Computed values

- Y4Zr3O12 (space group P-1): r2SCAN depth of the self-trapped hole's level 2.06 eV, hole self-trapping energy 0.742 eV
- M'-LuTaO4 (space group P2/c): r2SCAN depth of the self-trapped hole's level 1.81 eV, hole self-trapping energy 0.467 eV
- BaGa12O19 (space group P6_3mc): r2SCAN depth of the self-trapped hole's level 1.53 eV, hole self-trapping energy 0.611 eV
- Ca2Sn3O8 (space group C2/m): r2SCAN depth of the self-trapped hole's level 1.97 eV, hole self-trapping energy 0.84 eV
- NaSi2N3 (space group Cmc21): r2SCAN+rVV10 depth of the self-trapped hole's level 1.00 eV, hole self-trapping energy 0.14 eV
- wurtz-stannite Li2CdGeO4: r2SCAN depth of the self-trapped hole's level 2.15 eV, hole self-trapping energy 0.659 eV
- KLiS2O7 (space group P-1): r2SCAN depth of the self-trapped hole's level 2.54 eV, hole self-trapping energy 1.009 eV
- ErVO4 (space group I41/a): r2SCAN depth of the self-trapped hole's level 1.06 eV, hole self-trapping energy 0.28 eV
- LaC2IO6 (space group C2/c): r2SCAN+rVV10 depth of the self-trapped hole's level 1.49 eV, hole self-trapping energy 0.617 eV
- Sr3CaCl4F4 (space group P4mm): r2SCAN depth of the self-trapped hole's level 3.08 eV, hole self-trapping energy 1.24 eV
- Mg2AuAlS4 (space group I-42m): r2SCAN depth of the self-trapped hole's level 0.63 eV, hole self-trapping energy 0.22 eV
- LiScO2 (space group I4_1/amd): r2SCAN depth of the self-trapped hole's level 1.51 eV, hole self-trapping energy 0.428 eV
- o'-P2O5: r2SCAN+rVV10 depth of the self-trapped hole's level 2.62 eV, hole self-trapping energy 1.088 eV
- MgZnSnO4 (space group Imma): r2SCAN depth of the self-trapped hole's level 1.70 eV, hole self-trapping energy 0.583 eV
- HgAsO3 (space group P-31m): r2SCAN depth of the self-trapped hole's level 0.99 eV, hole self-trapping energy 0.29 eV, depth of the level of a hole self-trapped on O 0.00 eV
- anatase (TiO2): r2SCAN depth of the self-trapped hole's level 1.27 eV, hole self-trapping energy 0.355 eV
- Ba3SiO5 (space group I4/mcm): r2SCAN depth of the self-trapped hole's level 1.25 eV, hole self-trapping energy 0.50 eV, depth of the level of a hole self-trapped on O 1.25 eV
- ScNbO4 (space group P2_1/c): r2SCAN depth of the self-trapped hole's level 1.96 eV, hole self-trapping energy 0.719 eV
- HoTaO4 (space group P2/c): r2SCAN depth of the self-trapped hole's level 1.91 eV, hole self-trapping energy 0.50 eV
- ScAsO3 (space group R3m): r2SCAN depth of the self-trapped hole's level 1.67 eV, hole self-trapping energy 0.657 eV
- Ag(SO2)(AsF6) (space group P2_1/c): r2SCAN depth of the self-trapped hole's level 1.94 eV, hole self-trapping energy 0.89 eV, hole hopping barrier 0.30 eV
- WO2F2 (space group Pmc2_1): r2SCAN+rVV10 depth of the self-trapped hole's level 1.57 eV, hole self-trapping energy 0.432 eV
- MgCdO2 (space group P3m1): r2SCAN depth of the self-trapped hole's level 0.60 eV, hole self-trapping energy 0.14 eV
- SrTa2O6 (space group Pnma): r2SCAN depth of the self-trapped hole's level 2.18 eV, hole self-trapping energy 0.82 eV